Simulation summary

WOF4 + HCOOH → WO(HCOO)F3 + HF (gas-phase protonolysis) was studied in ωB97X-D3(BJ), where its internuclear separation of the reacting W–F bond in the first reactant equals 1.85 Å, its Mayer bond order of the first reactant's reacting tungsten–fluorine bond equals 1.02, its first reactant's Hirshfeld charge on tungsten equals 1.01 e, its second reactant's reacting H–O bond length equals 0.97 Å and its MBO of the reacting H–O bond in reactant 2 equals 0.95.
Within ωB97X-D3(BJ), the gas-phase reaction WF6 + cyclo[OSiH2OSiH2] → W(OSiH2OSiH2F)F5 (second reactant: a molecular model of a siloxane ring of two Si; surface modeled: silica) is found to have an internuclear separation of the reacting W–F bond in the first reactant of 1.84 Å, a Mayer bond order of the first reactant's reacting tungsten–fluorine bond of 1.09, a first reactant's Hirshfeld charge on tungsten of 0.99 e, a second reactant's reacting Si–O bond length of 1.68 Å, a MBO of the reacting Si–O bond in reactant 2 of 1.06 and a q(Si) (Hirshfeld, reacting atom of reactant 2) of 0.5 e.
Within ωB97X-D3(BJ), the product-side complex on the gas-phase pathway from WF6 + HOSiH2OSiH2OH to W(OSiH2OSiH2OH)F5 + HF (singlet; second reactant: a molecular model of a pair of neighbouring silanols; surface modeled: silica) is found to have a W–F separation for the bond that undergoes scission in the reaction of 4.05 Å, a Mayer bond order (MBO) of the W–F bond cleaved during the reaction of 0.03, a H–O separation for the bond that undergoes scission in the reaction of 3.17 Å, a Mayer bond order (MBO) of the H–O bond cleaved during the reaction of 0.00, a d(W–O) for the bond formed by the reaction of 1.81 Å and a bond order (Mayer) of the W–O bond formed on going from reactants to products of 1.30.
gaseous WF6(PH3) was studied in PBE0-D3(BJ), where its coordination bond length W-F, central atom to ligand equals 1.831 Å, its coordination bond length W-P, central atom to ligand equals 4.661 Å, its intrinsic atomic orbital partial charge on the central tungsten equals 2.48 e and its Bader charge of the central W atom equals 3.57 e.
the TS for the homogeneous vapor-phase exchange of ligands that converts WF6 and AlH3 into WHF5 and AlH2F (singlet pathway, elementary step 2 of 2) was studied in ωB97X-D3(BJ), where its W–F separation for the bond that undergoes scission in the reaction equals 2.20 Å, its Mayer bond order (MBO) of the W–F bond cleaved during the reaction equals 0.35, its Al–H separation for the bond that undergoes scission in the reaction equals 2.01 Å, its Mayer bond order (MBO) of the Al–H bond cleaved during the reaction equals 0.17, its d(W–H) for the bond formed by the reaction equals 1.74 Å and its bond order (Mayer) of the W–H bond formed on going from reactants to products equals 0.76.
Within ωB97X-D3(BJ), the activated complex in the gas-phase conversion of WF6 and Si(OOH)(OSiH3)3 into W(OOSi(OSiH3)3)F5 and HF (singlet path; second reactant: a molecular model of a hydroperoxide; surface modeled: silica) is found to have a length of the W-F bond being cleaved of 2.24 Å, a Mayer bond order for the W-F bond being cleaved of 0.42, a length of the H-O bond being cleaved of 1.34 Å, a Mayer bond order for the H-O bond being cleaved of 0.29, an incipient W–O bond distance of 2.08 Å and a Mayer's bond order for the nascent tungsten-oxygen bond of 0.69.
Within ωB97X-D3(BJ), the transition state of the gas-phase abstraction WF5 + H → WF4 + HF (singlet path) (remark: spin-contaminated) is found to have a length of the W-F bond being cleaved of 1.94 Å, a Mayer bond order for the W-F bond being cleaved of 0.78, an incipient H–F bond distance of 1.42 Å and a Mayer's bond order for the nascent hydrogen-fluorine bond of 0.18.
Within ωB97X-D3(BJ), gaseous WF3Cl3 (name: trichlorotrifluorotungsten) is found to have a distance between the central W atom and a coordinating F atom of 1.838 Å, a length of the shortest bond between central W and ligand Cl of 2.259 Å, a longest centre–ligand distance r_max(W–Cl) of 2.271 Å, a narrowest Cl–W–Cl angle of 91 degrees, a maximum Cl-W-Cl angle of 177 degrees and a minimum bond angle θ(Cl–W–F) of 88 degrees.
an intermediate formed when WF6 undergoes gas-phase ligand exchange with BCl3 to yield WClF5 and BCl2F (total spin 0, having both the existing and the new bonds) was studied in ωB97X-D3(BJ), where its W–F separation for the bond that undergoes scission in the reaction equals 2.19 Å, its Mayer bond order (MBO) of the W–F bond cleaved during the reaction equals 0.37, its B–Cl separation for the bond that undergoes scission in the reaction equals 1.97 Å, its Mayer bond order (MBO) of the B–Cl bond cleaved during the reaction equals 0.76, its d(W–Cl) for the bond formed by the reaction equals 2.53 Å and its bond order (Mayer) of the W–Cl bond formed on going from reactants to products equals 0.64.
gaseous WF2Cl2⁺ (doublet, cation of: dichlorodifluorotungsten) was studied in ωB97X-D3(BJ), where its distance between the central W atom and a coordinating F atom equals 1.797 Å, its distance between the central W atom and a coordinating Cl atom equals 2.172 Å, its bond angle ∠(Cl–W–Cl) equals 109 degrees, its minimum bond angle θ(Cl–W–F) equals 104 degrees, its largest ∠Cl–W–F equals 105 degrees and its bond angle ∠(F–W–F) equals 129 degrees.
the ligand redistribution WOF4(g) + SiH2Cl2(g) → WOClF3(g) + SiH2ClF(g) was studied in ωB97X-D3(BJ), where its internuclear separation of the reacting W–F bond in the first reactant equals 1.85 Å, its Mayer bond order of the first reactant's reacting tungsten–fluorine bond equals 1.02, its first reactant's Hirshfeld charge on tungsten equals 1.01 e, its second reactant's reacting Si–Cl bond length equals 2.04 Å, its MBO of the reacting Si–Cl bond in reactant 2 equals 1.18 and its Hirshfeld charge at the Si center of the second reactant equals 0.35 e.
an intermediate of the gas-phase ligand exchange WF6 + Al(N(CH3)2)3 → W(N(CH3)2)F5 + Al(N(CH3)2)2F (total spin 0, having both the existing and the new bonds) was studied in ωB97X-D3(BJ), where its W–F separation for the bond that undergoes scission in the reaction equals 2.13 Å, its Mayer bond order (MBO) of the W–F bond cleaved during the reaction equals 0.44, its Al–N separation for the bond that undergoes scission in the reaction equals 1.97 Å, its Mayer bond order (MBO) of the Al–N bond cleaved during the reaction equals 0.56, its d(W–N) for the bond formed by the reaction equals 2.18 Å and its bond order (Mayer) of the W–N bond formed on going from reactants to products equals 0.76.
Within ωB97X-D3(BJ), the product complex of the vapor-phase ligand redistribution WF6 + AlCl3 → WClF5 + AlCl2F (multiplicity = 1) is found to have a W–F separation for the bond that undergoes scission in the reaction of 2.16 Å, a Mayer bond order (MBO) of the W–F bond cleaved during the reaction of 0.40, an Al–Cl separation for the bond that undergoes scission in the reaction of 3.53 Å, a Mayer bond order (MBO) of the Al–Cl bond cleaved during the reaction of 0.00, a d(W–Cl) for the bond formed by the reaction of 2.23 Å and a bond order (Mayer) of the W–Cl bond formed on going from reactants to products of 1.34.
Within ωB97X-D3(BJ), the TS for the homogeneous vapor-phase exchange of ligands that converts WOF4 and SiH2Cl2 into WOClF3 and SiH2ClF (on the singlet potential energy surface) is found to have a length of the W-F bond being cleaved of 2.19 Å, a Mayer bond order for the W-F bond being cleaved of 0.30, a length of the Si-Cl bond being cleaved of 2.41 Å, a Mayer bond order for the Si-Cl bond being cleaved of 0.56, an incipient W–Cl bond distance of 2.42 Å and a Mayer's bond order for the nascent tungsten-chlorine bond of 0.69.
Within ωB97X-D3(BJ), the gas-phase insertion reaction of SiH2 with WOF4 giving WO(SiH2F)F3 is found to have an internuclear separation of the reacting W–F bond in the first reactant of 1.85 Å, a Mayer bond order of the first reactant's reacting tungsten–fluorine bond of 1.02 and a first reactant's Hirshfeld charge on tungsten of 1.01 e.
the product complex of the gas-phase ligand exchange WOF4 + AlH(CH3)2 → WH(O)F3 + Al(CH3)2F (singlet) was studied in ωB97X-V, where its W–F separation for the bond that undergoes scission in the reaction equals 2.21 Å, its Mayer bond order (MBO) of the W–F bond cleaved during the reaction equals 0.30, its Al–H separation for the bond that undergoes scission in the reaction equals 4.19 Å, its Mayer bond order (MBO) of the Al–H bond cleaved during the reaction equals 0.00, its d(W–H) for the bond formed by the reaction equals 1.70 Å and its bond order (Mayer) of the W–H bond formed on going from reactants to products equals 0.97.
the gas-phase ligand exchange WF6 + SiH3N(CH3)2 → W(N(CH3)2)F5 + SiH3F was studied in ωB97X-D3(BJ), where its internuclear separation of the reacting W–F bond in the first reactant equals 1.84 Å, its Mayer bond order of the first reactant's reacting tungsten–fluorine bond equals 1.09, its first reactant's Hirshfeld charge on tungsten equals 0.99 e, its second reactant's reacting Si–N bond length equals 1.72 Å, its MBO of the reacting Si–N bond in reactant 2 equals 1.11 and its Hirshfeld charge at the Si center of the second reactant equals 0.34 e.